Simulation summary

r²SCAN gives Rb$_2$YTe$_3$O$_{12}$ in R$\bar{3}$m, rhombohedral a Rb 4p electron count per atom (filled states) of 6.0, a Rb 4p-band center vs. E$_F$ (occupied states) of -8.69 eV, an Y 4d electron count per atom (filled states) of 1.2, an Y 4d-band center vs. E$_F$ (occupied states) of -2.61 eV, a Te 5s electron count per atom (filled states) of 0.6 and a Te 5s-band center vs. E$_F$ (occupied states) of -9.54 eV.
r²SCAN predicts that YbRhAl in Pnma, orthorhombic has an Yb 5d electron count per atom (filled states) of 1.9, an Yb 5d-band center vs. E$_F$ (occupied states) of -2.96 eV, an Yb 4f electron count per atom (filled states) of 13.6, an Yb 4f-band center vs. E$_F$ (occupied states) of -0.35 eV, a Rh 4d electron count per atom (filled states) of 8.5 and a Rh 4d-band center vs. E$_F$ (occupied states) of -2.61 eV.
r²SCAN gives Cu2CoGa in P4/mmm a Cu 3d electron count per atom (filled states) of 9.7, a Cu 3d-band center vs. E$_F$ (occupied states) of -3.46 eV, a Co 3d electron count per atom (filled states) of 7.8, a Co 3d-band center vs. E$_F$ (occupied states) of -2.75 eV, a Ga 4s electron count per atom (filled states) of 1.3 and a Ga 4s-band center vs. E$_F$ (occupied states) of -7.48 eV.
r2SCAN+rVV10 gives BAsO$_3$ in P2$_1$/c, monoclinic an O 2p electron count per atom (filled states) of 4.9 and an occupied O 2p band center relative to the valence band maximum of -3.72 eV.